DFT results

PET-OMAD-S (machine-learned potential) run on Hf2As (space group I4/mmm, no. 139) finished: compression modulus = 129 GPa